{"formula": "Hf2Se", "sg": "P63/mmc", "xc": "HSE06", "compression modulus [GPa]": 126}
{"formula": "SrZnAsH", "sg": "R-3m, no. 166", "xc": "MACE-MPA-0 (machine-learned potential)", "compression modulus [GPa]": 51}